Computed values

PBEsol gives In-site Ta in indium mononitride (net charge +2 e) (remark: from a small supercell, whose images affect the defect strongly) a nearest-neighbor Ta–N distance (4 N atoms) of 1.97 Å.